- Al4 C1 N3 V8 (space group P-3m1, #164): r2SCAN ωp 2.89 eV, √⟨v_F²⟩ 2.61 ×10⁵ m/s, product of electrical resistivity ρ and carrier mean free path λ 17.6 ×10⁻¹⁶ Ω m², ħω_p,min 0.93 eV, Drude plasma energy (maximum over directions) 3.47 eV, product of bulk resistivity and mean free path (ρ0λ) along the optimal axis 12.4 ×10⁻¹⁶ Ω m²
- Hf2Ru5InB2 (space group P4/mbm): r2SCAN ωp 3.40 eV, √⟨v_F²⟩ 3.11 ×10⁵ m/s, product of electrical resistivity ρ and carrier mean free path λ 15.1 ×10⁻¹⁶ Ω m², ħω_p,min 2.68 eV, Drude plasma energy (maximum over directions) 4.50 eV, product of bulk resistivity and mean free path (ρ0λ) along the optimal axis 9.48 ×10⁻¹⁶ Ω m²
- Ag4 Al1 Zn3 (space group P4/mmm, #123): r2SCAN ωp 8.05 eV, √⟨v_F²⟩ 13.4 ×10⁵ m/s, product of electrical resistivity ρ and carrier mean free path λ 10.4 ×10⁻¹⁶ Ω m², ħω_p,min 7.70 eV, Drude plasma energy (maximum over directions) 8.22 eV, product of bulk resistivity and mean free path (ρ0λ) along the optimal axis 9.92 ×10⁻¹⁶ Ω m²
- Ca2 Ge4 Ir3 Zn1 (space group P-4m2, #115): r2SCAN ωp 4.35 eV, √⟨v_F²⟩ 4.95 ×10⁵ m/s, product of electrical resistivity ρ and carrier mean free path λ 13.8 ×10⁻¹⁶ Ω m², ħω_p,min 2.80 eV, Drude plasma energy (maximum over directions) 4.94 eV, product of bulk resistivity and mean free path (ρ0λ) along the optimal axis 10.7 ×10⁻¹⁶ Ω m²
- Al2 La1 Zn2 (space group I4/mmm, #139): r2SCAN ωp 4.75 eV, √⟨v_F²⟩ 7.57 ×10⁵ m/s, product of electrical resistivity ρ and carrier mean free path λ 17.6 ×10⁻¹⁶ Ω m², ħω_p,min 3.78 eV, Drude plasma energy (maximum over directions) 5.17 eV, product of bulk resistivity and mean free path (ρ0λ) along the optimal axis 15.8 ×10⁻¹⁶ Ω m²
- Ni5 Sc1 Si2 (space group Immm, #71): r2SCAN ωp 3.18 eV, √⟨v_F²⟩ 3.12 ×10⁵ m/s, product of electrical resistivity ρ and carrier mean free path λ 17.4 ×10⁻¹⁶ Ω m², ħω_p,min 3.08 eV, Drude plasma energy (maximum over directions) 3.34 eV, product of bulk resistivity and mean free path (ρ0λ) along the optimal axis 13.3 ×10⁻¹⁶ Ω m²
- Al9 Nb3 Ti4 (space group P4/mmm, #123): r2SCAN ωp 3.13 eV, √⟨v_F²⟩ 3.12 ×10⁵ m/s, product of electrical resistivity ρ and carrier mean free path λ 17.5 ×10⁻¹⁶ Ω m², ħω_p,min 3.03 eV, Drude plasma energy (maximum over directions) 3.17 eV, product of bulk resistivity and mean free path (ρ0λ) along the optimal axis 16.6 ×10⁻¹⁶ Ω m²
- Al1 Au1 Ca1 Ga2 (space group Imm2, #44): r2SCAN ωp 5.44 eV, √⟨v_F²⟩ 8.29 ×10⁵ m/s, product of electrical resistivity ρ and carrier mean free path λ 14.6 ×10⁻¹⁶ Ω m², ħω_p,min 5.11 eV, Drude plasma energy (maximum over directions) 5.69 eV, product of bulk resistivity and mean free path (ρ0λ) along the optimal axis 13.9 ×10⁻¹⁶ Ω m²
- Pt3 Rh3 Zn2 (space group Pmmm, #47): r2SCAN ωp 5.45 eV, √⟨v_F²⟩ 4.89 ×10⁵ m/s, product of electrical resistivity ρ and carrier mean free path λ 9.03 ×10⁻¹⁶ Ω m², ħω_p,min 4.91 eV, Drude plasma energy (maximum over directions) 5.75 eV, product of bulk resistivity and mean free path (ρ0λ) along the optimal axis 8.30 ×10⁻¹⁶ Ω m²
- Ir1 Mo1 Nb1 Pt1 (space group Pmmm, #47): r2SCAN ωp 6.45 eV, √⟨v_F²⟩ 7.25 ×10⁵ m/s, product of electrical resistivity ρ and carrier mean free path λ 9.03 ×10⁻¹⁶ Ω m², ħω_p,min 6.40 eV, Drude plasma energy (maximum over directions) 6.48 eV, product of bulk resistivity and mean free path (ρ0λ) along the optimal axis 8.86 ×10⁻¹⁶ Ω m²
- Ca4 Mn3 O12 Sb1 (space group P-1, #2): r²SCAN+U ωp 1.95 eV, √⟨v_F²⟩ 4.26 ×10⁵ m/s, product of electrical resistivity ρ and carrier mean free path λ 57.9 ×10⁻¹⁶ Ω m², ħω_p,min 1.80 eV, Drude plasma energy (maximum over directions) 2.14 eV, product of bulk resistivity and mean free path (ρ0λ) along the optimal axis 49.9 ×10⁻¹⁶ Ω m²
- P1 S3 Sc6 Se2 (space group C2/m, #12): r2SCAN ωp 3.38 eV, √⟨v_F²⟩ 4.64 ×10⁵ m/s, product of electrical resistivity ρ and carrier mean free path λ 21.2 ×10⁻¹⁶ Ω m², ħω_p,min 2.78 eV, Drude plasma energy (maximum over directions) 3.96 eV, product of bulk resistivity and mean free path (ρ0λ) along the optimal axis 16.1 ×10⁻¹⁶ Ω m²
- Mo2N (space group R-3m): r2SCAN ωp 4.65 eV, √⟨v_F²⟩ 4.31 ×10⁵ m/s, product of electrical resistivity ρ and carrier mean free path λ 10.4 ×10⁻¹⁶ Ω m², ħω_p,min 3.90 eV, Drude plasma energy (maximum over directions) 4.98 eV, product of bulk resistivity and mean free path (ρ0λ) along the optimal axis 9.36 ×10⁻¹⁶ Ω m²
- Al4 Ge1 Ru5 (space group P4/mmm, #123): r2SCAN ωp 6.84 eV, √⟨v_F²⟩ 5.90 ×10⁵ m/s, product of electrical resistivity ρ and carrier mean free path λ 7.35 ×10⁻¹⁶ Ω m², ħω_p,min 5.95 eV, Drude plasma energy (maximum over directions) 7.24 eV, product of bulk resistivity and mean free path (ρ0λ) along the optimal axis 6.55 ×10⁻¹⁶ Ω m²
- ZrMnCuSi2 (space group I-4m2): r2SCAN ωp 1.73 eV, √⟨v_F²⟩ 2.38 ×10⁵ m/s, product of electrical resistivity ρ and carrier mean free path λ 44.1 ×10⁻¹⁶ Ω m², ħω_p,min 1.66 eV, Drude plasma energy (maximum over directions) 1.88 eV, product of bulk resistivity and mean free path (ρ0λ) along the optimal axis 39.2 ×10⁻¹⁶ Ω m²
- Sc8Ge3PTe4 (space group R-3m): r2SCAN ωp 2.69 eV, √⟨v_F²⟩ 5.57 ×10⁵ m/s, product of electrical resistivity ρ and carrier mean free path λ 38.2 ×10⁻¹⁶ Ω m², ħω_p,min 2.41 eV, Drude plasma energy (maximum over directions) 2.82 eV, product of bulk resistivity and mean free path (ρ0λ) along the optimal axis 35.5 ×10⁻¹⁶ Ω m²
- La4CNF2 (space group P2/m): r2SCAN ωp 3.93 eV, √⟨v_F²⟩ 5.55 ×10⁵ m/s, product of electrical resistivity ρ and carrier mean free path λ 18.7 ×10⁻¹⁶ Ω m², ħω_p,min 2.97 eV, Drude plasma energy (maximum over directions) 4.38 eV, product of bulk resistivity and mean free path (ρ0λ) along the optimal axis 15.5 ×10⁻¹⁶ Ω m²
- Al3 Ge4 Ho2 (space group Cmce, #64): r2SCAN ωp 3.64 eV, √⟨v_F²⟩ 6.55 ×10⁵ m/s, product of electrical resistivity ρ and carrier mean free path λ 27.7 ×10⁻¹⁶ Ω m², ħω_p,min 1.81 eV, Drude plasma energy (maximum over directions) 5.17 eV, product of bulk resistivity and mean free path (ρ0λ) along the optimal axis 17.0 ×10⁻¹⁶ Ω m²
- Ag2 Sn2 Te3 (space group P21/c, #14): r²SCAN+rVV10 ωp 0.97 eV, √⟨v_F²⟩ 4.59 ×10⁵ m/s, product of electrical resistivity ρ and carrier mean free path λ 247 ×10⁻¹⁶ Ω m², ħω_p,min 0.81 eV, Drude plasma energy (maximum over directions) 1.10 eV, product of bulk resistivity and mean free path (ρ0λ) along the optimal axis 201 ×10⁻¹⁶ Ω m²
- Au2 In3 Pt1 Y3 (space group P-62m, #189): r2SCAN ωp 3.80 eV, √⟨v_F²⟩ 5.41 ×10⁵ m/s, product of electrical resistivity ρ and carrier mean free path λ 19.2 ×10⁻¹⁶ Ω m², ħω_p,min 2.65 eV, Drude plasma energy (maximum over directions) 5.42 eV, product of bulk resistivity and mean free path (ρ0λ) along the optimal axis 9.36 ×10⁻¹⁶ Ω m²
- Ge1 Rh1 Y2 (space group P21/m, #11): r2SCAN ωp 2.64 eV, √⟨v_F²⟩ 3.14 ×10⁵ m/s, product of electrical resistivity ρ and carrier mean free path λ 23.9 ×10⁻¹⁶ Ω m², ħω_p,min 2.22 eV, Drude plasma energy (maximum over directions) 3.08 eV, product of bulk resistivity and mean free path (ρ0λ) along the optimal axis 17.0 ×10⁻¹⁶ Ω m²
- Zr2MnAg (space group P4/mmm): r2SCAN ωp 4.92 eV, √⟨v_F²⟩ 5.24 ×10⁵ m/s, product of electrical resistivity ρ and carrier mean free path λ 11.0 ×10⁻¹⁶ Ω m², ħω_p,min 4.92 eV, Drude plasma energy (maximum over directions) 4.93 eV, product of bulk resistivity and mean free path (ρ0λ) along the optimal axis 10.7 ×10⁻¹⁶ Ω m²
- LaPdSb (space group P63/mmc): r²SCAN+rVV10 ωp 1.42 eV, √⟨v_F²⟩ 3.09 ×10⁵ m/s, product of electrical resistivity ρ and carrier mean free path λ 103 ×10⁻¹⁶ Ω m², ħω_p,min 1.14 eV, Drude plasma energy (maximum over directions) 1.54 eV, product of bulk resistivity and mean free path (ρ0λ) along the optimal axis 87.4 ×10⁻¹⁶ Ω m²
- SrIrAl6 (space group P4/mmm): r2SCAN ωp 5.11 eV, √⟨v_F²⟩ 7.74 ×10⁵ m/s, product of electrical resistivity ρ and carrier mean free path λ 15.1 ×10⁻¹⁶ Ω m², ħω_p,min 3.98 eV, Drude plasma energy (maximum over directions) 5.58 eV, product of bulk resistivity and mean free path (ρ0λ) along the optimal axis 12.7 ×10⁻¹⁶ Ω m²
- Mo1 Ta2 Ti3 (space group P-1, #2): r2SCAN ωp 3.08 eV, √⟨v_F²⟩ 2.21 ×10⁵ m/s, product of electrical resistivity ρ and carrier mean free path λ 12.7 ×10⁻¹⁶ Ω m², ħω_p,min 2.96 eV, Drude plasma energy (maximum over directions) 3.19 eV, product of bulk resistivity and mean free path (ρ0λ) along the optimal axis 11.6 ×10⁻¹⁶ Ω m²
- Cu7 Mg3 Zn2 (space group R-3m, #166): r2SCAN ωp 6.80 eV, √⟨v_F²⟩ 8.23 ×10⁵ m/s, product of electrical resistivity ρ and carrier mean free path λ 9.55 ×10⁻¹⁶ Ω m², ħω_p,min 6.19 eV, Drude plasma energy (maximum over directions) 7.88 eV, product of bulk resistivity and mean free path (ρ0λ) along the optimal axis 7.35 ×10⁻¹⁶ Ω m²
- La5Au3Al17 (space group I4mm): r2SCAN ωp 2.08 eV, √⟨v_F²⟩ 3.56 ×10⁵ m/s, product of electrical resistivity ρ and carrier mean free path λ 46.3 ×10⁻¹⁶ Ω m², ħω_p,min 1.67 eV, Drude plasma energy (maximum over directions) 2.26 eV, product of bulk resistivity and mean free path (ρ0λ) along the optimal axis 40.3 ×10⁻¹⁶ Ω m²
- BaMg2GeSi (space group I4mm): r2SCAN ωp 1.90 eV, √⟨v_F²⟩ 4.62 ×10⁵ m/s, product of electrical resistivity ρ and carrier mean free path λ 65.3 ×10⁻¹⁶ Ω m², ħω_p,min 1.77 eV, Drude plasma energy (maximum over directions) 1.97 eV, product of bulk resistivity and mean free path (ρ0λ) along the optimal axis 63.3 ×10⁻¹⁶ Ω m²
- BaCaPd4Sn2 (space group P-6m2): r2SCAN ωp 5.07 eV, √⟨v_F²⟩ 6.52 ×10⁵ m/s, product of electrical resistivity ρ and carrier mean free path λ 13.6 ×10⁻¹⁶ Ω m², ħω_p,min 1.76 eV, Drude plasma energy (maximum over directions) 6.08 eV, product of bulk resistivity and mean free path (ρ0λ) along the optimal axis 9.74 ×10⁻¹⁶ Ω m²
- Ce2 Ru2 Y1 (space group C2/c, #15): r2SCAN ωp 2.05 eV, √⟨v_F²⟩ 1.84 ×10⁵ m/s, product of electrical resistivity ρ and carrier mean free path λ 23.5 ×10⁻¹⁶ Ω m², ħω_p,min 1.86 eV, Drude plasma energy (maximum over directions) 2.30 eV, product of bulk resistivity and mean free path (ρ0λ) along the optimal axis 19.0 ×10⁻¹⁶ Ω m²
- TaMo2 (space group P-3m1): r2SCAN ωp 7.18 eV, √⟨v_F²⟩ 8.26 ×10⁵ m/s, product of electrical resistivity ρ and carrier mean free path λ 8.23 ×10⁻¹⁶ Ω m², ħω_p,min 6.84 eV, Drude plasma energy (maximum over directions) 7.35 eV, product of bulk resistivity and mean free path (ρ0λ) along the optimal axis 8.04 ×10⁻¹⁶ Ω m²
- Mn1 Ta2 V3 (space group P63/mmc, #194): r2SCAN ωp 3.19 eV, √⟨v_F²⟩ 3.79 ×10⁵ m/s, product of electrical resistivity ρ and carrier mean free path λ 18.9 ×10⁻¹⁶ Ω m², ħω_p,min 3.15 eV, Drude plasma energy (maximum over directions) 3.26 eV, product of bulk resistivity and mean free path (ρ0λ) along the optimal axis 18.7 ×10⁻¹⁶ Ω m²